Computed values

Q: What does PET-OMat-S (machine-learned potential) give for V2Cr3 (I4/mmm, tetragonal) (remark: without LO-TO splitting)?
A: The highest zone-center phonon is 323 cm⁻¹.

Task: estimate the MACE-MPA-0 (machine-learned potential) result for CuAl3P2S2 (P-4m2, tetragonal) (remark: without LO-TO splitting).
Answer: highest zone-center phonon 446 cm⁻¹

Q: What does SevenNet-l3i5 (machine-learned potential) give for HfSi3C2Ge2 (P-4m2, tetragonal) (remark: without LO-TO splitting)?
A: The highest zone-center phonon is 843 cm⁻¹.

Task: estimate the PET-OMat-S (machine-learned potential) result for Be2SnGePAs3 (P1) (remark: without LO-TO splitting).
Answer: highest zone-center phonon 556 cm⁻¹